| Formula | System | Theory | Remark | Removal energy (at the easiest site found, with any ligands taken from the surface) [eV] |
|---|---|---|---|---|
| GaN(10$\bar{1}$0) with 1.0 × 10¹⁴ HF cm⁻² adsorbed, terminated by one F on each top Ga and one H on each top N | removal of one surface atom as GaF3(g), A = 0.99 nm² per surface cell | HSE06//r2SCAN+rVV10 | not checked against measurements; an upper bound | 3.72 |
| 4H-SiC(000-1), with one H on each top C atom, after adsorbing 1.0 HF per nm² | removal of one surface atom as SiF(g), 0.98 nm² cell | HSE06//r2SCAN+rVV10 | not checked against measurements; a rebuilt layer, which a real surface needn't reach; an upper bound; on the hexagonally stacked one of this polytype's two terraces | 9.06 |
| Si(111) surface with every top-layer Si capped by one OH, after 5.2 OH per nm² are exchanged for Cl | removal of one surface atom as SiCl4(g), A = 1.15 nm² per surface cell | r2SCAN+rVV10 | not checked against measurements; an upper bound | 6.47 |